At the rev-vdW-DF2 level, Cu(P(CH3)3)(acac) adsorbed on Cu(111) (acac: acetylacetonate) shows a shortest bond from adsorbate Cu to surface Cu of 2.43 Å, a shortest C–Cu bond length between adsorbate and surface of 2.27 Å, a largest C-C bond length inside the adsorbate of 1.51 Å, a longest Cu–O bond in the adsorbed species of 2.10 Å, an intra-adsorbate C–O bond length of 1.26 Å and an intra-adsorbate Cu–P bond length of 2.23 Å. At the rev-vdW-DF2 level, Cu(CH3C(O)CHC(CH2)O) adsorbed on Al-terminated θ-CuAl2(001) shows a shortest bond from adsorbate Cu to surface Cu of 2.39 Å, a shortest Cu–Al bond length between adsorbate and surface of 2.42 Å, a shortest C–Al bond length between adsorbate and surface of 2.15 Å, a shortest O–Al bond length between adsorbate and surface of 1.85 Å, a largest C-C bond length inside the adsorbate of 1.49 Å and a longest C–O bond in the adsorbed species of 1.33 Å.